First-principles data

ωB97M-V//ωB97X-D3(BJ) predicts that the gas-phase silylation BCl3 + Si2H6 → BCl2SiH3 + SiH3Cl (remark: not checked against measurements) has a Gibbs energy of reaction at 100 °C and 1 bar of -5.5 kJ/mol, a Gibbs energy of reaction at 200 °C and 1 bar of -6.8 kJ/mol, a Gibbs energy of reaction at 300 °C and 1 bar of -8.0 kJ/mol and a Gibbs energy of reaction at 400 °C and 1 bar of -9.1 kJ/mol.

ωB97M-V//ωB97X-D3(BJ) gives the gas-phase reaction WCl5 + Si(OCH3)(OSiH3)3 → W(CH3O)Cl4 + SiCl(OSiH3)3 (second reactant: a molecular model of a methoxy group; surface modeled: silica) (remark: not checked against measurements; strong spin-orbit coupling is left out) a Gibbs energy of reaction at 100 °C and 1 bar of -33.5 kJ/mol, a Gibbs energy of reaction at 200 °C and 1 bar of -34.5 kJ/mol, a Gibbs energy of reaction at 300 °C and 1 bar of -35.5 kJ/mol and a Gibbs energy of reaction at 400 °C and 1 bar of -36.5 kJ/mol.

ωB97M-V//ωB97X-D3(BJ) gives the gas-phase oxidative addition Ru(Me-amd)2(CO) + HCl → RuH(Me-amd)2Cl(CO) (Me-amd: N,N'-dimethylacetamidinate) (remark: this method missed its lab check on transition metals' reaction enthalpies; a species has a lower, rearranged form; the path may end in a higher isomer of the product) a Gibbs energy of reaction at 100 °C and 1 bar of 0.3 kJ/mol, a Gibbs energy of reaction at 200 °C and 1 bar of 16.4 kJ/mol and a Gibbs energy of reaction at 300 °C and 1 bar of 32.1 kJ/mol.

ωB97M-V//ωB97X-D3(BJ) predicts that the vapor-phase conversion of IrCl(CO)2 into IrH(NH2)Cl(CO)2 via NH3 oxidative addition (remark: this method missed its lab check on transition metals' reaction enthalpies) has a Gibbs energy of reaction at 100 °C and 1 bar of 6.0 kJ/mol and a Gibbs energy of reaction at 200 °C and 1 bar of 21.0 kJ/mol.